First-principles data

compound, case, theory, remark, result
gaseous GaMe3(thf), name: trimethyl(tetrahydrofuran)gallium, r2SCAN-D4//ωB97X-D3(BJ), not checked against measurements, vertical ionization energy 8.30 eV; adiabatic ionization energy 7.36 eV
gaseous CoCp(PMe3), name: (cyclopentadienyl)(trimethylphosphine)cobalt, B2GP-PLYP-D3(BJ)//ωB97X-D3(BJ), not checked against measurements, vertical ionization energy 6.44 eV; adiabatic ionization energy 6.26 eV
gaseous Y(OAc)3, name: tris(acetato)yttrium, ωB97M-V//ωB97X-D3(BJ), not checked against measurements, vertical ionization energy 10.72 eV; adiabatic ionization energy 9.82 eV
gaseous W(CO)4(NMe3), name: tetracarbonyl(trimethylamine)tungsten, PBE0-D3(BJ)//ωB97X-D3(BJ), not checked against measurements, vertical ionization energy 7.35 eV; adiabatic ionization energy (the cation is rearranged) 7.11 eV; vertical electron affinity 0.90 eV; adiabatic electron affinity 1.29 eV; anion vertical detachment energy 1.67 eV
gaseous Ta(SiH3)F4, name: tetrafluoro(silyl)tantalum, CCSD(T)//ωB97X-D3(BJ), not checked against measurements, vertical ionization energy 10.68 eV; adiabatic ionization energy (the cation is rearranged) 8.36 eV; vertical electron affinity 0.78 eV; adiabatic electron affinity 1.51 eV; anion vertical detachment energy 2.16 eV
gaseous BCl2(Me-amd), "name: dichloro(N,N'-dimethylacetamidinato)borane", CCSD(T)//ωB97X-D3(BJ), not checked against measurements, vertical ionization energy 8.77 eV; adiabatic ionization energy 8.38 eV; adiabatic electron affinity 0.13 eV; anion vertical detachment energy 1.46 eV
gaseous Ti(NMe2)3(SMe), name: tris(dimethylamido)(methanethiolato)titanium, ωB97M-V//ωB97X-D3(BJ), not checked against measurements, vertical ionization energy 7.76 eV; adiabatic ionization energy 7.17 eV; adiabatic electron affinity 0.91 eV; anion vertical detachment energy 1.44 eV
gaseous Pt(C2H4)(CO)2, name: dicarbonyl(ethylene)platinum, CCSD(T)//ωB97X-D3(BJ), not checked against measurements, vertical ionization energy 9.21 eV; adiabatic ionization energy 8.41 eV; vertical electron affinity 0.18 eV; adiabatic electron affinity 0.37 eV; anion vertical detachment energy 0.37 eV
gaseous V(NtBu)Br3, name: tribromo(tert-butylimido)vanadium, PBE0-D3(BJ)//ωB97X-D3(BJ), not checked against measurements; the double hybrid and the other functionals disagree, vertical ionization energy 9.42 eV; vertical electron affinity 2.41 eV; adiabatic electron affinity 2.93 eV; anion vertical detachment energy 3.36 eV